Calculated properties

1. SnS2 (P-3m1), 1T polytype, in tension along [2-1-10], other stresses relaxed: r²SCAN+rVV10 d(Sn–S) of the most stretched bond at tensile strain ε = 0% 2.572 Å, d(Sn–S) of the most stretched bond at tensile strain ε = 1% 2.581 Å, d(Sn–S) of the most stretched bond at tensile strain ε = 2.5% 2.595 Å, d(Sn–S) of the most stretched bond at tensile strain ε = 5% 2.620 Å, d(Sn–S) of the most stretched bond at tensile strain ε = 7.5% 2.645 Å, d(Sn–S) of the most stretched bond at tensile strain ε = 10% 2.673 Å